When transport of a substitutional Co atom with an accompanying vacancy on the Rh sublattice along the Σ3 (111)[11̄0] symmetric tilt grain boundary of CsCl-prototype RhAl is calculated with RPBE (remark: not checked against measurements), the segregation energy referenced to the identical defect in bulk RhAl (negative values favor segregation) is -0.16 eV. We ran harmonic transition-state theory on r²SCAN+rVV10//rev-vdW-DF2 on the reaction Hf(CH3O)(MeCp)2* → Hf(MeCp)2* + CH3O* on Si-terminated HfSi(210) (axes b < c < a) (remark: the same calculation in rev-vdW-DF2 missed its lab check on barriers) and found that its log10 of the forward rate coefficient in s⁻¹ at 200 °C is -0.5, its log10 of the forward rate coefficient in s⁻¹ at 300 °C is 2.0, its log10 of the forward rate coefficient in s⁻¹ at 400 °C is 3.7 and its log10 of the backward rate constant in site⁻¹ s⁻¹ at 300 °C and unit coverages is 9.0. We ran DD-r²SCAN on the titanium-vacancy pair (Ti_In–V_In) in bixbyite In₂O₃ in Ia3̄ (In sites: CN = 6 to O, d_avg = 2.18 Å, and CN = 6 to O, d_avg = 2.19 Å, M = 1 μB (q = -1), 0 μB (q = -2), metastable at q = -1) (remark: one charge is never the lowest (negative U); the host also self-traps holes; such values missed their lab check) and found that its emission FWHM at 0 K for hole capture in charge state -2 is 0.45 eV. We ran HISS on a Si dangling bond (backed by three N) with Sb in place of the Si near the interface of Si3N4 on the polar faces of Al0.25Ga0.75N (5.1 Å into the amorphous Si3N4 from interface 2, the N face, (000-1), of Al0.25Ga0.75N against Si3N4) (remark: one site in one model; the same calculation in HSE06 missed its lab check) and found that its E(-1/-2) − EV, with EV of Al₀.₂₅Ga₀.₇₅N is 4.13 eV.